Simulation summary

Ru(CH2CHCHCH2)(PhEt) adsorbed on Ru(0001) precovered with 7.5 O per nm², 1.59 nm² cell, PhEt: ethylbenzene | rev-vdW-DF2 (remark: an adsorbate's ring lies on the surface, and has nearly left its metal; an adsorbed state may be short-lived) | Bader charge on the adsorbate (net): 0.22 e | Δφ on adsorption: -1.44 eV | highest adsorbate normal-mode frequency (harmonic approximation): 3113 1/cm